Computed values

Within GGA-PBEsol, the band of the Si-O stretch of OH bonded to Si (the lower in wavenumber of 2 such; one mode per cell) at the reacting site after the step Zn-O-H* + Hf(NMe2)4 → Zn-O-Hf(NMe2)3* + HNMe2 (earlier: ZnMe2 binds at O-H and loses Me as CH4, then H2O replaces the grafted group's Me with OH, releasing CH4) on α-cristobalite SiO2(101) with 4.9 single silanols per nm² (1.6 nm² cell) (remark: not checked against measurements; the product may have lower forms; rough, from few k-points) is found to have an in-plane IR intensity per cell (x + y) of 120 km/mol.